DFT results

- CsKMg2As2 in P4mm: PET-OMat-S+D3(BJ) (machine-learned potential) bulk elastic modulus 24 GPa